h-magnesium oxide / r2SCAN / position of the strongest infrared absorption band: 506 cm^-1 / integrated molar absorption coefficient of the strongest IR band: 640 km/mol / ΣI_IR: 1049 km/mol / maximum polar LO phonon wavenumber: 718 cm^-1; vs measured: MgO (Fm-3m): zone-centre LO phonon = 21.52 THz